Simulation summary

ωB97X-D3(BJ) predicts that the gas-phase protolysis MoH2Cp2 + HCOOH → MoH(HCOO)Cp2 + H2 has a first reactant's reacting Mo–H bond length of 1.67 angstrom, a Mayer bond index for the Mo-H bond that reacts in the first reactant of 0.84, a Hirshfeld charge of Mo in the first reactant of 0.35 e, a H–O interatomic distance for the bond undergoing reaction in the second reactant of 0.97 angstrom and a second-reactant Mayer bond order for the H–O bond that undergoes reaction of 0.95. HSE gives interstitial hydrogen near the interface between amorphous HfO2 and the underlying amorphous Al2O3 (amorphous Al2O3 layer, 0.8 Å away from interface 2, bonded to 1 oxygen when the charge is +1 and to 2 hafnium when it is -1) (remark: one site in one model; its depth differs with its charge) a net magnetic moment (spin only) in charge state +1 of 0.00 μ_B, a shortest interatomic distance from the H atom to a bonded neighbour, O, charge state +1 of 1.01 angstrom and an intrinsic atomic orbital charge, H atom, q = +1 of 0.37 e.